- gas-phase reaction Rh(CH2CHCHCH2)Cp → RhCp + CH2CHCHCH2: ωB97M-V//PBE0-D3(BJ) (remark: not checked against measurements; unsure, as CCSD(T) disagrees) heat of reaction, ΔH, at 298 K 305.1 kJ/mol
- the gas-phase reaction IrH(PF3)4 + NH3 → Ir(NH2)(PF3)4 + H2: PBE0-D3(BJ) (remark: not checked against measurements; a species has a lower, rearranged form) ΔrH(298 K) 132.5 kJ/mol, ΔS(298 K, 1 bar) for the reaction -26 J/(mol K)
- gas-phase abstraction Ni(acac)2 + H → Ni(CH3C(O)CHC(CH2)O)(acac) + H2, acac: acetylacetonate: PBE0-D3(BJ)//ωB97X-D3(BJ) (remark: the same calculation in ωB97M-V missed its lab check on transition metals' reaction enthalpies; a ground state's spin is unsure) reaction enthalpy ΔH_r (298 K) -37.1 kJ/mol
- gas-phase ligand exchange TiCpCl3 + AlH3 → TiHCpCl2 + AlH2Cl: ωB97M-V//ωB97X-D3(BJ) (remark: not checked against measurements) reaction enthalpy ΔH_r (298 K) -21.7 kJ/mol, Gibbs free energy of reaction at 100 °C and 1 bar -23.6 kJ/mol, Gibbs free energy of reaction at 200 °C and 1 bar -24.1 kJ/mol, Gibbs free energy of reaction at 300 °C and 1 bar -24.5 kJ/mol, Gibbs free energy of reaction at 400 °C and 1 bar -25.0 kJ/mol
- gas-phase reaction MoCl5 → MoCl4 + Cl: ωB97M-V//PBE0-D3(BJ) heat of reaction, ΔH, at 298 K 165.0 kJ/mol
- gas-phase reaction SbH2(NHMe) → SbH3 + HN=CH2: ωB97M-V//PBE0-D3(BJ) (remark: not checked against measurements) ΔrH(298 K) 85.4 kJ/mol, ΔG (298 K, 1 bar) 43 kJ/mol, ΔG (500 K, 1 bar) 14 kJ/mol, ΔG (700 K, 1 bar) -14 kJ/mol
- the gas-phase reaction As(NiPr2)3 → AsH(NiPr2)2 + iPrN=CMe2: PBE0-D3(BJ) (remark: not checked against measurements) ΔrH(298 K) 55.6 kJ/mol, ΔS(298 K, 1 bar) for the reaction 242 J/(mol K)
- the gas-phase reaction CH3N(CH3)CH2CHNCH3 → CH3N(CH3)CH2CHN + CH3: RPBE//PBE0-D3(BJ) (remark: not checked against measurements) heat of reaction, ΔH, at 298 K 270.3 kJ/mol